First-principles data

Sr2Ir4ZnGa3 (space group P-4m2)
functional: r2SCAN
ε′(633 nm): -1.2
dielectric loss factor ε″ at 633 nm wavelength: 22

Y-In-Ga compound YInGa2 (space group P4/mmm, tetragonal)
functional: r2SCAN
ε′(633 nm): -15
dielectric loss factor ε″ at 633 nm wavelength: 29